Computed values

According to HSE06 hybrid DFT, Eu2SiSe4 (space group P21/m) has a calculated band gap Eg of 1.8 eV.
At the HSE06 hybrid DFT level, monoclinic Rb2TlGaBr4 (space group P2/m) shows a calculated band gap Eg of 3.8 eV.